Simulation summary

According to HSE, Ta2Re5 [C2/m] has an electronic DOS in a window of about ±0.4 eV centered on the Fermi energy of 0.526 states/eV per atom. According to r²SCAN+rVV10, Nb2CrCo [P4/mmm] (remark: doubtful: a missing or small moment may come from starting with too little spin, or none) has an electronic DOS in a window of about ±0.4 eV centered on the Fermi energy of 0.905 states/eV per atom. At the OFR2 level, neutral oxygen at an interstitial site in Hf3Rh4In [R-3m] (32-atom simulation cell) shows an electronic DOS in a window of about ±0.4 eV centered on the Fermi energy of 0.620 states/eV per atom. According to GGA-PBEsol, Zr2CoNiSb2 [Fdd2] has an electronic DOS in a window of about ±0.4 eV centered on the Fermi energy of 0.478 states/eV per atom. At the HSE level, silicon-site bismuth (9-fold site) in LaPd6Si4 [P-6m2] (substitution level 1/12) shows an electronic DOS in a window of about ±0.4 eV centered on the Fermi energy of 0.373 states/eV per atom. According to r²SCAN+SOC, HfPdZn4 [P4/mmm] has an electronic DOS in a window of about ±0.4 eV centered on the Fermi energy of 0.435 states/eV per atom. At the GGA-PBEsol level, lanthanum-site cerium (next to 12 Al and 4 Ga) in ordered LaGa0.5Al3.5 [P4mm] (substitution level 1/8) (remark: doubtful) shows an electronic DOS in a window of about ±0.4 eV centered on the Fermi energy of 0.634 states/eV per atom, a net μ_spin per cell of 0.767 μ_B and a largest local magnetic moment (spin contribution) of 0.668 μ_B. According to GGA-PBEsol, Sc3GaO [Pm-3m] has an electronic DOS in a window of about ±0.4 eV centered on the Fermi energy of 0.618 states/eV per atom. At the MS-B86bl level, Rh7Pd [Fm-3m] shows an electronic DOS in a window of about ±0.4 eV centered on the Fermi energy of 1.459 states/eV per atom. At the HISS level, boron-site carbon in BaAg2BSe4 [I-42m] (substitution level 1/4) shows an electronic DOS in a window of about ±0.4 eV centered on the Fermi energy of 0.263 states/eV per atom. According to r²SCAN+SOC, neutral boron at an interstitial site in Hf3Zr3In [P6_3/m] (28-atom simulation cell) has an electronic DOS in a window of about ±0.4 eV centered on the Fermi energy of 0.863 states/eV per atom. At the r²SCAN level, 1T-platinum ditelluride shows an electronic DOS in a window of about ±0.4 eV centered on the Fermi energy of 0.367 states/eV per atom.